DFT results

| Formula | Symmetry | Theory | Remark | Highest phonon wavenumber at q = 0 (without LO–TO splitting) [cm-1] |
|---|---|---|---|---|
| Al3N2P | P3m1 | DFT-r2SCAN | without LO-TO splitting | 786 |
| tetragonal Ni₃Sb | I4/mmm, #139 | DFT-PBEsol | without LO-TO splitting | 256 |